Relaxed structures from a DFT study of MoSi2 (P6222); C40 structure, in tension along [10-10]

They can include metastable forms, forms that only their symmetry keeps from distorting, and reference structures, such as a clean host or a free molecule. Many lattices were held, and may come from another functional.

The crystal (MoSi2), relaxed in r2SCAN with its tensile strain held at 1% and its other strains free:
{"group": "C222", "cell": {"a": 4.58, "b": 8.019, "c": 6.559}, "sites": [["Mo", "2d", 0, 0, 0.5], ["Mo", "4k", 0.25, 0.25, 0.1667], ["Si", "4h", 0, 0.3364, 0.5], ["Si", "8l", 0.2458, 0.418, 0.8334]]}

The crystal (MoSi2), relaxed in r2SCAN with its tensile strain held at 2.5% and its other strains free:
{"group": "C222", "cell": {"a": 4.573, "b": 8.138, "c": 6.535}, "sites": [["Mo", "2c", 0, 0.5, 0.5], ["Mo", "4k", 0.25, 0.25, 0.8331], ["Si", "4h", 0, 0.163, 0.5], ["Si", "8l", 0.2459, 0.0821, 0.1665]]}

The crystal (MoSi2), relaxed in r2SCAN with its tensile strain held at 5% and its other strains free:
{"group": "C222", "cell": {"a": 4.561, "b": 8.337, "c": 6.496}, "sites": [["Mo", "2d", 0, 0, 0.5], ["Mo", "4k", 0.25, 0.25, 0.1676], ["Si", "4h", 0, 0.3384, 0.5], ["Si", "8l", 0.2463, 0.4173, 0.8337]]}

The crystal (MoSi2), relaxed in r2SCAN with its tensile strain held at 7.5% and its other strains free:
{"group": "C222", "cell": {"a": 4.548, "b": 8.535, "c": 6.458}, "sites": [["Mo", "2d", 0, 0, 0.5], ["Mo", "4k", 0.25, 0.25, 0.1683], ["Si", "4h", 0, 0.3404, 0.5], ["Si", "8l", 0.2467, 0.4164, 0.8339]]}

The crystal (MoSi2), relaxed in r2SCAN with its tensile strain held at 10% and its other strains free:
{"group": "C222", "cell": {"a": 4.532, "b": 8.734, "c": 6.421}, "sites": [["Mo", "2d", 0, 0, 0.5], ["Mo", "4k", 0.25, 0.25, 0.1691], ["Si", "4h", 0, 0.3431, 0.5], ["Si", "8l", 0.2474, 0.415, 0.8341]]}

The crystal (MoSi2), relaxed in r2SCAN with its tensile strain held at 12.5% and its other strains free:
{"group": "C222", "cell": {"a": 4.517, "b": 8.932, "c": 6.387}, "sites": [["Mo", "2c", 0, 0.5, 0.5], ["Mo", "4k", 0.25, 0.25, 0.8296], ["Si", "4h", 0, 0.154, 0.5], ["Si", "8l", 0.2487, 0.0868, 0.1654]]}

The crystal (MoSi2), relaxed in r2SCAN with its tensile strain held at 17.5% and its other strains free:
{"group": "C222", "cell": {"a": 4.502, "b": 9.329, "c": 6.282}, "sites": [["Mo", "2d", 0, 0, 0.5], ["Mo", "4k", 0.25, 0.25, 0.1728], ["Si", "4h", 0, 0.3545, 0.5], ["Si", "8l", 0.2445, 0.0944, 0.8367]]}

The crystal (MoSi2), relaxed in r2SCAN with its tensile strain held at 16.25% and its other strains free:
{"group": "C222", "cell": {"a": 4.502, "b": 9.23, "c": 6.311}, "sites": [["Mo", "2d", 0, 0, 0.5], ["Mo", "4k", 0.25, 0.25, 0.1717], ["Si", "4h", 0, 0.3515, 0.5], ["Si", "8l", 0.2474, 0.0912, 0.8361]]}

The crystal (MoSi2), relaxed in r2SCAN with its tensile strain held at 13.93% and its other strains free:
{"group": "C222", "cell": {"a": 4.511, "b": 9.046, "c": 6.357}, "sites": [["Mo", "2c", 0, 0.5, 0.5], ["Mo", "4k", 0.25, 0.25, 0.8293], ["Si", "4h", 0, 0.1521, 0.5], ["Si", "8l", 0.2498, 0.4117, 0.1648]]}

The crystal (MoSi2), relaxed in r2SCAN with its tensile strain held at 15% and its other strains free:
{"group": "C222", "cell": {"a": 4.507, "b": 9.131, "c": 6.336}, "sites": [["Mo", "2d", 0, 0, 0.5], ["Mo", "4k", 0.25, 0.25, 0.1712], ["Si", "4h", 0, 0.3495, 0.5], ["Si", "8l", 0.2486, 0.0897, 0.8356]]}

The crystal (MoSi2), relaxed in PBEsol with its tensile strain held at 1% and its other strains free:
{"group": "C222", "cell": {"a": 4.571, "b": 8.005, "c": 6.553}, "sites": [["Mo", "2c", 0, 0.5, 0.5], ["Mo", "4k", 0.25, 0.25, 0.8333], ["Si", "4h", 0, 0.164, 0.5], ["Si", "8l", 0.2464, 0.0822, 0.1666]]}

The crystal (MoSi2), relaxed in PBEsol with its tensile strain held at 2.5% and its other strains free:
{"group": "C222", "cell": {"a": 4.563, "b": 8.124, "c": 6.528}, "sites": [["Mo", "2d", 0, 0, 0.5], ["Mo", "4k", 0.25, 0.25, 0.1669], ["Si", "4h", 0, 0.3365, 0.5], ["Si", "8l", 0.2465, 0.4177, 0.8335]]}

The crystal (MoSi2), relaxed in PBEsol with its tensile strain held at 5% and its other strains free:
{"group": "C222", "cell": {"a": 4.549, "b": 8.322, "c": 6.487}, "sites": [["Mo", "2d", 0, 0, 0.5], ["Mo", "4k", 0.25, 0.25, 0.1672], ["Si", "4h", 0, 0.338, 0.5], ["Si", "8l", 0.2466, 0.4171, 0.8335]]}

The crystal (MoSi2), relaxed in PBEsol with its tensile strain held at 7.5% and its other strains free:
{"group": "C222", "cell": {"a": 4.534, "b": 8.52, "c": 6.45}, "sites": [["Mo", "2d", 0, 0, 0.5], ["Mo", "4k", 0.25, 0.25, 0.1677], ["Si", "4h", 0, 0.3397, 0.5], ["Si", "8l", 0.2472, 0.416, 0.8337]]}

The crystal (MoSi2), relaxed in PBEsol with its tensile strain held at 10% and its other strains free:
{"group": "C222", "cell": {"a": 4.518, "b": 8.718, "c": 6.414}, "sites": [["Mo", "2d", 0, 0, 0.5], ["Mo", "4k", 0.25, 0.25, 0.1685], ["Si", "4h", 0, 0.342, 0.5], ["Si", "8l", 0.248, 0.4146, 0.834]]}

The crystal (MoSi2), relaxed in PBEsol with its tensile strain held at 12.5% and its other strains free:
{"group": "C222", "cell": {"a": 4.501, "b": 8.916, "c": 6.376}, "sites": [["Mo", "2d", 0, 0, 0.5], ["Mo", "4k", 0.25, 0.25, 0.1697], ["Si", "4h", 0, 0.3445, 0.5], ["Si", "8l", 0.2492, 0.4128, 0.8345]]}

The crystal (MoSi2), relaxed in PBEsol with its tensile strain held at 17.5% and its other strains free:
{"group": "C222", "cell": {"a": 4.479, "b": 9.313, "c": 6.274}, "sites": [["Mo", "2d", 0, 0, 0.5], ["Mo", "4k", 0.25, 0.25, 0.1718], ["Si", "4h", 0, 0.3516, 0.5], ["Si", "8l", 0.2453, 0.0936, 0.8365]]}

The crystal (MoSi2), relaxed in PBEsol with its tensile strain held at 16.25% and its other strains free:
{"group": "C222", "cell": {"a": 4.482, "b": 9.214, "c": 6.301}, "sites": [["Mo", "2d", 0, 0, 0.5], ["Mo", "4k", 0.25, 0.25, 0.1707], ["Si", "4h", 0, 0.3492, 0.5], ["Si", "8l", 0.2476, 0.0911, 0.836]]}

The crystal (MoSi2), relaxed in PBEsol with its tensile strain held at 14.04% and its other strains free:
{"group": "C222", "cell": {"a": 4.493, "b": 9.038, "c": 6.344}, "sites": [["Mo", "2c", 0, 0.5, 0.5], ["Mo", "4k", 0.25, 0.25, 0.83], ["Si", "4h", 0, 0.1536, 0.5], ["Si", "8l", 0.2496, 0.4113, 0.1649]]}

The crystal (MoSi2), relaxed in PBEsol with its tensile strain held at 15% and its other strains free:
{"group": "C222", "cell": {"a": 4.489, "b": 9.114, "c": 6.326}, "sites": [["Mo", "2d", 0, 0, 0.5], ["Mo", "4k", 0.25, 0.25, 0.1704], ["Si", "4h", 0, 0.3476, 0.5], ["Si", "8l", 0.2486, 0.0898, 0.8355]]}

The crystal (MoSi2), relaxed in RPBE with its tensile strain held at 1% and its other strains free:
{"group": "C222", "cell": {"a": 4.625, "b": 8.099, "c": 6.616}, "sites": [["Mo", "2c", 0, 0.5, 0.5], ["Mo", "4k", 0.25, 0.25, 0.8333], ["Si", "4h", 0, 0.1637, 0.5], ["Si", "8l", 0.246, 0.082, 0.1666]]}

The crystal (MoSi2), relaxed in RPBE with its tensile strain held at 2.5% and its other strains free:
{"group": "C222", "cell": {"a": 4.618, "b": 8.219, "c": 6.59}, "sites": [["Mo", "2c", 0, 0.5, 0.5], ["Mo", "4k", 0.25, 0.25, 0.8331], ["Si", "4h", 0, 0.1631, 0.5], ["Si", "8l", 0.246, 0.0822, 0.1666]]}

The crystal (MoSi2), relaxed in RPBE with its tensile strain held at 5% and its other strains free:
{"group": "C222", "cell": {"a": 4.605, "b": 8.42, "c": 6.551}, "sites": [["Mo", "2c", 0, 0.5, 0.5], ["Mo", "4k", 0.25, 0.25, 0.8327], ["Si", "4h", 0, 0.1617, 0.5], ["Si", "8l", 0.2463, 0.0828, 0.1665]]}

The crystal (MoSi2), relaxed in RPBE with its tensile strain held at 7.5% and its other strains free:
{"group": "C222", "cell": {"a": 4.592, "b": 8.62, "c": 6.511}, "sites": [["Mo", "2c", 0, 0.5, 0.5], ["Mo", "4k", 0.25, 0.25, 0.8317], ["Si", "4h", 0, 0.1598, 0.5], ["Si", "8l", 0.2468, 0.0839, 0.1663]]}

The crystal (MoSi2), relaxed in RPBE with its tensile strain held at 10% and its other strains free:
{"group": "C222", "cell": {"a": 4.576, "b": 8.821, "c": 6.474}, "sites": [["Mo", "2d", 0, 0, 0.5], ["Mo", "4k", 0.25, 0.25, 0.1692], ["Si", "4h", 0, 0.3426, 0.5], ["Si", "8l", 0.2478, 0.4146, 0.834]]}

The crystal (MoSi2), relaxed in RPBE with its tensile strain held at 12.5% and its other strains free:
{"group": "C222", "cell": {"a": 4.561, "b": 9.021, "c": 6.433}, "sites": [["Mo", "2c", 0, 0.5, 0.5], ["Mo", "4k", 0.25, 0.25, 0.83], ["Si", "4h", 0, 0.1546, 0.5], ["Si", "8l", 0.2492, 0.0873, 0.1655]]}

The crystal (MoSi2), relaxed in RPBE with its tensile strain held at 15% and its other strains free:
{"group": "C222", "cell": {"a": 4.547, "b": 9.222, "c": 6.39}, "sites": [["Mo", "2c", 0, 0.5, 0.5], ["Mo", "4k", 0.25, 0.25, 0.8294], ["Si", "4h", 0, 0.1515, 0.5], ["Si", "8l", 0.2488, 0.4103, 0.1647]]}

The crystal (MoSi2), relaxed in RPBE with its tensile strain held at 17.5% and its other strains free:
{"group": "C222", "cell": {"a": 4.541, "b": 9.422, "c": 6.332}, "sites": [["Mo", "2c", 0, 0.5, 0.5], ["Mo", "4k", 0.25, 0.25, 0.8276], ["Si", "4h", 0, 0.1469, 0.5], ["Si", "8l", 0.2448, 0.4056, 0.1636]]}

The crystal (MoSi2), relaxed in RPBE with its tensile strain held at 16.25% and its other strains free:
{"group": "C222", "cell": {"a": 4.542, "b": 9.322, "c": 6.362}, "sites": [["Mo", "2c", 0, 0.5, 0.5], ["Mo", "4k", 0.25, 0.25, 0.8287], ["Si", "4h", 0, 0.1496, 0.5], ["Si", "8l", 0.2474, 0.4085, 0.1642]]}

The crystal (MoSi2), relaxed in RPBE with its tensile strain held at 13.89% and its other strains free:
{"group": "C222", "cell": {"a": 4.553, "b": 9.133, "c": 6.408}, "sites": [["Mo", "2c", 0, 0.5, 0.5], ["Mo", "4k", 0.25, 0.25, 0.8296], ["Si", "4h", 0, 0.1529, 0.5], ["Si", "8l", 0.2497, 0.4113, 0.1651]]}
